With r2SCAN meta-GGA, we obtain for the C11b WSi2(110) / 4 atomic planes of bcc Ta(110) / C11b WSi2(110) junction (listed from the bottom up, matched at 3:7:3 surface cells, strained by up to 1.9%, each crystal's close-packed rows turned from the last one's by 6° then 6°) (remark: an idealized interface) an interlayer spacing (between the lower WSi2 and the Ta) of 2.32 Å, a shortest Si-Ta distance (between the lower WSi2 and the Ta) of 2.62 Å and a shortest W-Ta distance (between the lower WSi2 and the Ta) of 2.74 Å.
With r2SCAN meta-GGA, we obtain for the bcc Mo(110) / Zr-terminated CuAl2-type Zr2Si(110) junction (listed from the bottom up, matched at 10:3 surface cells, strained by up to 1.5%, close-packed rows parallel) (remark: an idealized interface) an interlayer spacing (between the lower Mo and the upper Zr2Si) of 0.80 Å, a shortest Mo-Si distance (between the lower Mo and the upper Zr2Si) of 2.51 Å and a shortest Mo-Zr distance (between the lower Mo and the upper Zr2Si) of 2.96 Å.
Calculations on the fcc Cu(111) / Ta-terminated CuAl2-type Ta2Si(110) junction (stacking from bottom to top, 4:1 coincidence cell, strain ≤ 0.2%, close-packed rows rotated by 29° from one crystal to the next) with r2SCAN meta-GGA (remark: an idealized interface; a lower structure may exist) yield an interlayer spacing (between the lower Cu and the upper Ta2Si) of 0.98 Å, a shortest Cu-Si distance (between the lower Cu and the upper Ta2Si) of 2.34 Å and a shortest Cu-Ta distance (between the lower Cu and the upper Ta2Si) of 2.76 Å.
Calculations on the fcc Ir(111) / 7 atomic planes of N-terminated WC-type TaN(0001) / fcc Ir(111) junction (bottom-up layer order, 16:13:16 surface meshes in the common cell, largest strain 1.8%, in-plane misorientation of close-packed rows 14° between layers 1 and 2 and 14° between layers 2 and 3, twinned electrodes) with r2SCAN meta-GGA (remark: an idealized interface) yield an interlayer spacing (between the lower Ir and the TaN) of 1.84 Å, a shortest Ir-N distance (between the lower Ir and the TaN) of 1.97 Å and a shortest Ir-Ta distance (between the lower Ir and the TaN) of 3.03 Å.
Calculations on the hcp Os(0001) / bcc W(110) junction (listed from the bottom up, matched at 15:14 surface cells, strained by up to 1%, each crystal's close-packed rows turned from the last one's by 11°) with r2SCAN meta-GGA (remark: an idealized interface) yield an interlayer spacing (between the lower Os and the upper W) of 2.32 Å and a shortest Os-W distance (between the lower Os and the upper W) of 2.50 Å.
Calculations on the fcc-Ir(111)/bcc-Nb(110) (4 ML)/fcc-Ir(111) junction (bottom layer first, near-coincidence cell with 6, 5 and 6 surface unit cells, strain no more than 0.8%, twist angles between neighbouring crystals' close-packed directions θ_1 = 19°, θ_2 = 19°, parallel lead orientations (no twin)) with r2SCAN meta-GGA (remark: an idealized interface) yield an interlayer spacing (between the Nb and the upper Ir) of 2.31 Å and a shortest Nb-Ir distance (between the Nb and the upper Ir) of 2.51 Å.
With r2SCAN meta-GGA, we obtain for the Ir/TiC/Ir trilayer of fcc Ir(111) and rock-salt TiC(001), the TiC being 4 atomic planes thick (bottom-up layer order, 16:11:16 surface meshes in the common cell, largest strain 1.3%, in-plane misorientation of close-packed rows 4° between layers 1 and 2 and 4° between layers 2 and 3, twinned electrodes) (remark: an idealized interface; a lower structure may exist) an interlayer spacing (between the lower Ir and the TiC) of 1.99 Å, a shortest Ir-C distance (between the lower Ir and the TiC) of 1.98 Å and a shortest Ir-Ti distance (between the lower Ir and the TiC) of 2.48 Å.
With r2SCAN meta-GGA, we obtain for the hcp Ru(0001) / C40 TaSi2(0001) junction (ordered bottom → top, 3:1 lateral supercell, strained ≤1%, close-packed directions in parallel) (remark: an idealized interface) an interlayer spacing (between the lower Ru and the upper TaSi2) of 2.11 Å, a shortest Ru-Si distance (between the lower Ru and the upper TaSi2) of 2.36 Å and a shortest Ru-Ta distance (between the lower Ru and the upper TaSi2) of 2.67 Å.